Measurements on LiBr (Fm-3m) find a bulk modulus of 23.5 GPa (ultrasonic).
Q: What does PBE+D3(BJ) give for rock-salt LiBr (Fm-3m)?
A: The bulk modulus K is 32 GPa.

Q: What does PET-OMat-S (machine-learned potential) give for Ba2FeSnO6 (Pmmm) (remark: doubtful)?
A: The bulk modulus K is 121 GPa.

Q: What does DFT (LDA) give for CsGaF4 (I-4m2)?
A: The bulk modulus K is 34 GPa.

Measurements on Si (Fd-3m) find a bulk modulus of 97.7 GPa.
Q: What does MACE-MPA-0 (machine-learned potential) give for Si-I?
A: The bulk modulus K is 86 GPa.

Q: What does DFT (PBE) give for TlGaSSe (R3m)?
A: The bulk modulus K is 46 GPa.

Task: estimate the DFT (PBE) result for CsRbSnCl6 (F-43m).
Answer: bulk modulus K 9 GPa

Q: What does PET-OMat-S (machine-learned potential) give for YInN2 (C2/m) (C2/m order)?
A: The bulk modulus K is 147 GPa.

Q: What does PBE+U give for In2ScAlO4 (P-3m1)?
A: The bulk modulus K is 125 GPa.

Task: estimate the EAM (force field) result for PdNi2 (Immm).
Answer: bulk modulus K 148 GPa

Task: estimate the PET-OMat-S (machine-learned potential) result for SnCSi6 (R3m).
Answer: bulk modulus K 90 GPa

Q: What does MACE-MPA-0+D3(BJ) (machine-learned potential) give for ZrSSe (P3m1)?
A: The bulk modulus K is 35 GPa.

Task: estimate the SevenNet-l3i5+D3(BJ) (machine-learned potential) result for CdHg2Zn3Se6 (Cm).
Answer: bulk modulus K 54 GPa

Q: What does DFT (PBEsol) give for kesterite Cu2ZnSiSe4?
A: The bulk modulus K is 74 GPa.

Q: What does PET-MAD-S 1.6+D3(BJ) (machine-learned potential) give for Hg7S5Se2 (I-4m2)?
A: The bulk modulus K is 54 GPa.

Q: What does DFT (PBE) give for NiTiF6 (Fm-3m) (on the lattice of NiZrF6)?
A: The bulk modulus K is 46 GPa.

Task: estimate the PET-OMAD-S (machine-learned potential) result for K4AsI (I4/mmm).
Answer: bulk modulus K 12 GPa

Task: estimate the DFT (PBEsol) result for Ca3SiTe (P-6m2).
Answer: bulk modulus K 37 GPa

Q: What does PET-OMat-S (machine-learned potential) give for Mn3Cu3Sn2 (P4mm)?
A: The bulk modulus K is 100 GPa.

Q: What does PET-OMat-S (machine-learned potential) give for V3In2N (P4132)?
A: The bulk modulus K is 155 GPa.

Task: estimate the EAM (force field) result for PtPdFe2 (C2/m).
Answer: bulk modulus K 189 GPa

Task: estimate the MACE-MPA-0 (machine-learned potential) result for ordered SrHf0.5Ti0.5O3 (P4/mmm).
Answer: bulk modulus K 168 GPa

Task: estimate the DFT (r2SCAN) result for L12 ScPd3 (fixed LuPd3 cell).
Answer: bulk modulus K 119 GPa

Q: What does SevenNet-0 (machine-learned potential) give for RuCoNi (Cm)?
A: The bulk modulus K is 227 GPa.

Q: What does DFT (PBE) give for Pd3Rh (Pm-3m)?
A: The bulk modulus K is 188 GPa.

Task: estimate the MACE-MPA-0 (machine-learned potential) result for ordered Mg0.5Cd0.25Zn0.25Te (Cm).
Answer: bulk modulus K 36 GPa

Experiment gives BN (P63mc) a bulk modulus of 400 GPa (wurtzite, 300 K).
Task: estimate the DFT (LDA) result for w-BN (P63mc).
Answer: bulk modulus K 402 GPa

Task: estimate the DFT (LDA) result for CuGeAs (F-43m).
Answer: bulk modulus K 104 GPa

Task: estimate the DFT (r2SCAN) result for ordered Si0.5Ge0.5 (P63/mmc).
Answer: bulk modulus K 81 GPa

Q: What does PET-MAD-S 1.6 (machine-learned potential) give for Ti4HfCN4 (R3m)?
A: The bulk modulus K is 248 GPa.

Task: estimate the MACE-MPA-0 (machine-learned potential) result for Pd3In5Al (P3m1).
Answer: bulk modulus K 72 GPa

Q: What does EAM (force field) give for TiTaW6 (Pmmm)?
A: The bulk modulus K is 260 GPa.

Q: What does rev-vdW-DF2 give for HfSSe (R3m)?
A: The bulk modulus K is 39 GPa.